| formula | space group | system | functional | result |
|---|---|---|---|---|
| Sr2CuZn4Ge3 | P-4m2 | - | DFT (r2SCAN) | ρ × λ (worst axis) 42.0 ×10⁻¹⁶ Ω m² |
| LaCuGa2Al4 | P4/mmm | - | DFT (r2SCAN) | unscreened plasma frequency 3.72 eV; √⟨v_F²⟩ 6.49 ×10⁵ m/s; ρλ 25.2 ×10⁻¹⁶ Ω m²; ω_p,min 3.23 eV; ħω_p (max) 3.95 eV; ρ_0λ along the best axis 23.4 ×10⁻¹⁶ Ω m² |
| Rb2Pt3USe6 | Fmmm | - | r2SCAN+rVV10 | magnitude of the U spin magnetic moment with spin-orbit coupling 1.78 Bohr magnetons; net spin magnetic moment including spin–orbit interaction 1.90 μB per formula unit |
| Pd2Pt8Cu | C2/m | - | DFT (r2SCAN) | optical dielectric constant (real part, 633 nm) -22; ε_2 at 633 nm 22 |
| Fe13Ga3 | Amm2 | - | DFT (r2SCAN) | elastic stiffness constant C11 294 GPa; elastic stiffness constant C12 146 GPa; elastic stiffness constant C13 25.4 GPa; elastic stiffness constant C22 199 GPa; elastic stiffness constant C23 143 GPa; elastic stiffness constant C33 279 GPa |
| U2Co2In | P4/mbm | - | DFT (r2SCAN) | cell volume per atom 18.7 Å^3/atom |
| RaHfAs2 | R-3m | - | r2SCAN+rVV10 | mean Bader basin volume V_Bader of Ra 30.4 Å^3; mean Bader basin volume V_Bader of Hf 15.1 Å^3; mean Bader basin volume V_Bader of As 32.0 Å^3 |
| antiperovskite Ti3TlN | - | - | DFT (r2SCAN) | DOS at E_F 0.43 per eV per atom |
| Na2ZnGe | Cmcm | - | DFT (r2SCAN) | main component V_zz of the EFG tensor at Na -0.53 ×10²¹ V/m²; EFG asymmetry (Na) 0.75; magnitude of C_Q(Na) 1.34 MHz; highest-frequency Na NQR line 0.728 MHz; main component V_zz of the EFG tensor at Zn -13.3 ×10²¹ V/m²; EFG asymmetry (Zn) 0.03 |
| GdTa7O19 | P-6c2 | recoil-free γ-ray resonance absorption by gadolinium-155 | DFT (r2SCAN) | Gd IS (vs. SmPd3 source) 0.63 mm/s; nuclear quadrupole coupling constant of gadolinium 0.31 mm/s; main component V_zz of the EFG tensor at Gd 0.70 ×10²¹ V/m²; EFG asymmetry (Gd) 0.00 |
| FrPaF6 | R-3 | - | DFT (r2SCAN) | computed smallest direct band-gap energy E_g,dir 4.83 eV; computed electronic band gap E_g with SOC included 4.43 eV; computed spin-orbit-corrected direct band-gap energy 4.43 eV |
| ScTiCo | P4/nmm | - | DFT (r2SCAN) | Sc 3d PDOS per atom integrated over occupied states 1.8; centroid of the occupied Sc 3d PDOS (E_F = 0) -1.38 eV; Ti 3d PDOS per atom integrated over occupied states 3.0; centroid of the occupied Ti 3d PDOS (E_F = 0) -1.70 eV; Co 3d PDOS per atom integrated over occupied states 8.0; centroid of the occupied Co 3d PDOS (E_F = 0) -1.77 eV |
| Ca4Al2Sn5 | P2/m | - | DFT (r2SCAN) | Al 3p PDOS per atom integrated over occupied states 2.6; centroid of the occupied Al 3p PDOS (E_F = 0) -2.66 eV; Sn 5s PDOS per atom integrated over occupied states 1.5; centroid of the occupied Sn 5s PDOS (E_F = 0) -7.25 eV; Sn 5p PDOS per atom integrated over occupied states 3.2; centroid of the occupied Sn 5p PDOS (E_F = 0) -2.32 eV |
| Ra2Ru7O18 | P-1 | - | DFT (r2SCAN) | magnetic moment 0.00 μB per atom |
| SrRhSi2 | Cmcm | - | DFT (r2SCAN) | cell volume per atom 20.0 Å^3/atom |
| Mg2Rh5AuB2 | P4/mbm | - | DFT (r2SCAN) | imaginary part of the interband dielectric function at 3 eV 12; imaginary part of the interband dielectric function at 5 eV 6.2 |
| RhPd2Pt6 | C2/m | - | r2SCAN + SOC | magneto-crystalline anisotropy energy density K_MCA 2.29 MJ/m³; MCA energy 1.9 meV per magnetic atom; μ₀H_a 19 T; magnetic hardness parameter 5.51; upper bound on (BH)_max 19 kJ/m³; spin contribution to the magnetization 0.31 T |
| V2RuPt | Cmmm | - | DFT (r2SCAN) | logarithmic volume derivative of the magnetic moment 6.53; hydrostatic bulk modulus 244 GPa |
| CuTa2O6 | C2/m | - | r2SCAN+U | magnitude of the Cu spin magnetic moment with spin-orbit coupling 0.73 Bohr magnetons |
| LaIr4Se8 | R-3m | - | DFT (r2SCAN) | mean Bader basin volume V_Bader of La 21.5 Å^3; mean Bader basin volume V_Bader of Ir 18.0 Å^3; mean Bader basin volume V_Bader of Se 26.7 Å^3 |
| CrNi5As | P4/mmm | - | DFT (r2SCAN) | saturation magnetic polarisation J_s 0.43 T; spin polarisation P(E_F) 86 % |
| Ag3(NO3)2(SCN) | P-1 | - | DFT (r2SCAN) | bulk modulus B 33 GPa |
| Ag5Fe2F12 | C2/m | - | r2SCAN+U shifted to the HSE06 gap | photon energy at which the direct absorption coefficient reaches 10 μm⁻¹ 1.99 eV; ideal solar cell efficiency η (thickness L = 0.5 μm, direct absorption) 22.1 % |
| C13H17ClN2O3S | P-1 | - | r2SCAN+rVV10 | cell volume per atom 9.1 Å^3/atom |